First-principles data

1. gaseous Ni(N2)⁺, doublet, cation of: (dinitrogen)nickel: ωB97X-D3(BJ) distance from the nickel centre to a ligand nitrogen atom 1.963 Å
2. hydroxylated monoclinic HfO2(-111), with 2.3 terminal OH and 2.3 bridging OH per nm², surface O atom (bonded to 3 Hf, and to Si of the adsorbate; 1.0 Å below the adsorbate-free surface's top heavy atom) beside intact adsorbed SiH2(NHtBu)2, coverage 0.76 per nm²: r2SCAN on r2SCAN+rVV10 geometries ground-state Bader charge of O -1.51 e, final-state partial charge on O from Bader analysis, including the charge of the core hole -0.91 e
3. wurtzite-structure (B4) CoO(0001) with 5.7 bridging OH per nm², standing in for the native oxide of cobalt, reaction [C4H9S]* + MoCl5 → Cl* + [C4H9S]MoCl4 at a full inhibitor layer of butanethiol (bound by BuSH + OH* → C4H9S* + H2O; 5.7 per nm²), less one molecule per cell,, 1.40 nm² surface unit cell, gas-phase pressure of 10 Pa: transition-state theory on optB88-vdW//r2SCAN+rVV10 (remark: not checked against measurements; from a constrained structure, not a true saddle; in the adsorbed product the ligand only bridges to the surface; its electronic state is in doubt; other bonds change too; the top may be a constrained point on the way into the layer; this method nearly closes the oxide's gap; with estimated vibrations) log10 k_r (reverse reaction, k_r in s⁻¹) at 400 °C 2.0
4. substitutional Sn (Si site) at the (110) twin boundary of NiSi in the MnP structure, solute concentration per unit boundary area: 1.47 nm⁻²: RPBE (remark: not checked against measurements) segregation energy from the same sort of site in bulk NiSi (negative if bound) at the most stable site -0.11 eV
5. reaction Ru(CH2CHCHCH2)(PhEt)(g) + 16 CH3CH2OH(g) → Ru(s) + 16 CH3CHO(g) + 12 CH4(g), PhEt: ethylbenzene: ωB97M(2) with measured sublimation enthalpies (remark: the same calculation in ωB97M-V missed its lab check) enthalpy of reaction at 298 K 0.42 eV
6. Al atom inserted into amorphous Zr2Al2O7, charge q = +3, E_F − E_VBM = E_g/2, mean of the per-cell minimum-energy sites: r2SCAN+rVV10 on r2SCAN geometries (remark: not checked against measurements; a learned potential made the glass) solution energy referenced to bulk Al -3.52 eV, solution energy relative to a free aluminum atom -7.25 eV
7. PMe3 adsorbed on bare Cu(111), coverage 1.14 per nm², intact: rev-vdW-DF2 shortest interfacial P-Cu bond, adsorbate P to substrate Cu 2.26 Å
8. non-polar orthorhombic (Pbcn) HfO2 with Pb on 3.12% of the cation sites and compensating vacancies on 1.56% of the O sites, stress-free, one quasi-random Hf31PbO63 cell: r2SCAN+rVV10 ECN of Pb 4.7, mean interatomic distance from Pb to its bonded neighbors 2.355 Å, ECN of Hf 5.8, mean interatomic distance from Hf to its bonded neighbors 2.077 Å, ECN of O 2.9, mean interatomic distance from O to its bonded neighbors 2.079 Å
9. Pca2₁ ZrO2 with 6.25% Gd on cation sites, compensated by vacancies on 1.56% of O sites, Zr30Gd2O63 SQS (one configuration), (001) film strained biaxially by +3%, collective polarization reversal, o-t-o path: r2SCAN+rVV10 (remark: not checked against measurements; the path passes a structure below both polar states; the tetragonal structure is no minimum here, so the path may pass by others) polarization reversal barrier 13.7 meV per formula unit
10. Mn(CO)5Br crystal, molecular solid, space group: Pnma, formula units per primitive cell: 4: r2SCAN+rVV10//rev-vdW-DF2 (remark: the same calculation in rev-vdW-DF2 missed its lab check on differences between like compounds; melting and decomposition are ignored) log10(p_vap/Pa) at -25 °C -2.8, log10(p_vap/Pa) at 25 °C 0.3, log10(p_vap/Pa) at 75 °C 2.5, T_subl at p_sat = 1 Torr 339 K
11. an interstitial O2 molecule in amorphous Ga-Zn oxide (Ga:Zn = 1:5), at a site beside a void where it rests at charge 0 as a triplet O2 molecule, with O bonded to Zn at 2.44 Å, and O bonded to Zn at 2.40 Å: HISS (remark: a learned potential made the glass; not checked against measurements, and a related check on crystals missed; one site in one model) (0/-2) transition level below the conduction band 1.43 eV, (0/-1) acceptor level below the conduction band 1.55 eV, (-1/-2) double acceptor level below the conduction band 1.31 eV
12. gas-phase reaction SnF4 + NH3 → SnF3(NH2) + HF: PBE0-D3(BJ) (remark: not checked against measurements) ΔrH(298 K) 18.7 kJ mol⁻¹, entropy of reaction, ΔS_rxn (T = 298 K, P = 1 bar) 21 J/(mol K)
13. InGaZnO4 in the amorphous phase, O atom (bonded to 1 In, 1 Ga and 1 Zn; 3.87 Å from the defect) at an O vacancy (charge 0; the missing O was bonded to 2 In, 1 Ga and 1 Zn; nearest metals In at 1.8 Å, Zn at 1.9 Å, Ga at 2.2 Å, In at 2.7 Å and Zn at 3.2 Å): r2SCAN (remark: such values missed their lab check; a learned potential made the glass) ¹⁷O NMR quadrupolar coupling parameter C_Q 5.48 MHz, EFG tensor asymmetry 0.64
14. dissociation of gaseous SiF3(NH3) into SiF3 and NH3: B2GP-PLYP-D3(BJ)//ωB97X-D3(BJ) (remark: not checked against measurements) bond dissociation energy (BDE) at 0 K 0.40 eV
15. Gd,F-codoped monoclinic HfO2 (P21/c) with Gd on 3.12% of cation sites and F on 1.56% of anion sites, fully relaxed, single Hf31GdO63F SQS: HSE06 one third of the trace of the static dielectric tensor at fixed strain 16.9, smallest eigenvalue of the static ε_r tensor at zero strain change 14.3, intermediate principal value of the clamped static dielectric tensor 17.5, largest eigenvalue of the static dielectric tensor at fixed strain 19.0
16. S substituting for Sc at the Σ11 (113)[1-10] symmetric tilt grain boundary in L12 Al3Sc, solute concentration per unit boundary area: 0.9 nm⁻²: r2SCAN (remark: not checked against measurements) segregation energy from the same sort of site in bulk Al3Sc (negative if bound) at the most stable site -1.66 eV
17. a-In–Ga–Zn–O with cation ratio In:Ga:Zn = 1:1:4, Zn atom (bonded to 4 O at 1.95 to 1.99 Å), melt-quench model no. 2, without defects: r2SCAN with semicore states (remark: such values missed their lab check; a learned potential made the glass; the sign means little, as η is near 1) ⁶⁷Zn C_Q 10.8 MHz
18. gaseous bis(acetylacetonato)zinc (Zn(acac)2), Zn atom (bonded to 4 O), isolated, in vacuum: HSE06 ΔSCF on r2SCAN+rVV10 geometries (remark: its lab check passed, but lacked some of these elements) core-level Zn 2p3/2 binding-energy shift (relative to Zn bonded to 2 C in gaseous ZnMe2) -1.54 eV
19. tellurobismuthite (dibismuth tritelluride), Cl at an interstitial site: r2SCAN+rVV10 closest chlorine–tellurium distance, charge state +1 2.59 Å
20. CH3CH2CH2CH2(a) → CH3CH2CH2CH(a) + H(a) on the Al-terminated (001) face of θ-CuAl2: r2SCAN+rVV10//rev-vdW-DF2 (remark: not checked against measurements) reaction energy E_rxn, non-interacting separate adsorbates -0.08 eV
21. bare RuAl(110) surface, C atom (bonded to O and Co, and to 2 Ru and Al of the surface; one of 2 alike) of intact adsorbed Co(CO)3(NO), surface coverage 1.00 nm⁻²: r2SCAN+rVV10 (remark: at best metastable, as a reacted form is lower) bond distance R(C–O) 1.23 Å, bond distance R(C–Co) 1.92 Å, minimum adsorbate–substrate bond length d(C–Ru) 2.11 Å, d_max(C–Ru) to the surface 2.23 Å, bond length between adsorbate C and surface Al 2.24 Å, height along the surface normal, measured from the adsorbate-free slab's topmost heavy atom 1.6 Å
22. perovskite SrTiO3, (110) film at +3% biaxial strain, space group Cc, pseudocubic axes a ≤ b: LDA (remark: not checked against measurements) lattice parameter a 3.878 Å, unit cell parameter b 3.878 Å, cell length c 3.969 Å, formula unit volume V_fu 59.61 Å3, average inter-octahedral bond angle at the shared anions 169.1 °, maximum absolute deviation of the lattice angles α, β, γ from 90° 2.7 °
23. HCl-adsorbed β-Si3N4(10-10) (3.0 molecules/nm², initially bare), surface area of 1.32 nm² per cell: r2SCAN+rVV10 (remark: a rebuilt layer, which a real surface needn't reach; from a provisional projection) initial-state average ICOHP of the back bonds to N left unbroken, for surface Si that gains 1 added Cl neighbours -9.27 eV, mean ICOHP of the intact Si–N back bonds after modification, for surface Si bonded to 1 added Cl -8.09 eV
24. Si2N2O glass, one H2O molecule, site of lowest insertion energy in one supercell, nearest atom of the unperturbed glass 2.37 Å from its center, tightest contact H–O 1.72 Å, thermal motion neglected: r2SCAN+rVV10 (remark: a learned potential made the glass; for the intact gas, which may also react with the glass) 7th highest harmonic vibrational wavenumber of the guest in the rigid glass 330 cm⁻¹, 8th highest harmonic vibrational wavenumber of the guest in the rigid glass 240 cm⁻¹, 9th highest harmonic vibrational wavenumber of the guest in the rigid glass 210 cm⁻¹
25. an isolated pair of neutral Ba and La atoms, lowest electronic state found, relative to the separate atoms: scalar-relativistic PBE0 (remark: not checked against measurements) energy relative to the separated atoms at R = 1.4 Å 86.26 eV, energy relative to the separated atoms at R = 1.5 Å 60.99 eV, energy relative to the separated atoms at R = 1.6 Å 42.54 eV, energy relative to the separated atoms at R = 1.8 Å 20.15 eV, energy relative to the separated atoms at R = 2 Å 8.954 eV, energy relative to the separated atoms at R = 2.2 Å 3.471 eV
26. a-In-Ga-O (cation ratio In:Ga = 3:1), O atom (bonded to 2 In and 1 Ga; 3.01 Å from the defect) at an O vacancy (charge 0; the missing O was bonded to 1 In and 2 Ga; nearest metals Ga at 1.5 Å, In at 1.9 Å, Ga at 2.4 Å, Ga at 2.7 Å and Ga at 3.5 Å): LAK on r2SCAN geometries (remark: such values missed their lab check; a learned potential made the glass) ¹⁷O NMR quadrupolar coupling parameter C_Q 4.44 MHz
27. second transition state in the aqueous cleavage of the Si-O bond of Si(OH)F2-OSiH3 (a cluster model of SiO2) by HF with HCl, 3 further explicit waters, etchant at 1 mol/L, its parts already together, associative path; at this point: Si-O breaks and H transfer: ωB97M-V/SMD//B3LYP-D4 Wiberg bond index of the Si–O bond to the leaving group 0.08, net atomic charge of the silicon centre from intrinsic atomic orbitals 2.12 e, IAO charge on the leaving O -0.91 e
28. Al(CH3)F2 adsorbed on the Rh (111) facet: rev-vdW-DF2 (remark: some starts fell apart, so it may be short-lived) change in zero-point energy upon adsorption 0.01 eV, Bader net charge Q_ads 0.02 e, work-function difference between the surface with and without the adsorbate, one adsorbate per 1.01 nm² 0.09 eV, ω_max of the adsorbate (harmonic) 3031 cm⁻¹
29. gas-phase reaction SeH(NMe2) → Se + HNMe2: ωB97M(2)//PBE0-D3(BJ) (remark: not checked against measurements) ΔrH(298 K) 131.8 kJ mol⁻¹
30. 1H-WS2 monolayer, free-standing, with one top-side S point vacancy and one Cs atom: rev-vdW-DF2 on r2SCAN+rVV10 geometries (remark: the same calculation in r2SCAN+rVV10 missed its lab check) adsorption energy at the most stable site, relative to the isolated atom (positive = bound) 2.56 eV, E_TS − E_free atom for penetration through the sheet 10.49 eV, energy of the lowest-energy site referenced to the adatom on the pristine sheet -1.18 eV, energy relative to an adatom on the pristine sheet at the transition state for passing through 11.87 eV
31. indium monophosphide (InP) in F-43m, three-layer twin on (111), upper and lower faces combined: PBEsol on r2SCAN geometries (remark: not checked against measurements) fault energy per unit area 18.2 mJ/m²
32. gas-phase reaction Ru(dmpd)2 → Ru(dmpd) + dmpd, dmpd: 2,4-dimethylpentadienyl: a collision-limit estimate on CCSD(T)//PBE0-D3(BJ) with Lindemann falloff (remark: not checked against measurements) log k upper limit (base 10, k in s⁻¹) at 300 °C and 100 Pa N2 -21.5